NpO<sub>2</sub>F<sub>2</sub> (neptunyl fluoride) (No. 166) by MACE-MPA-0+D3(BJ) (machine-learned potential) → wavenumber of the lowest-lying optical phonon at the Brillouin zone centre (negative if imaginary) 126.1 1/cm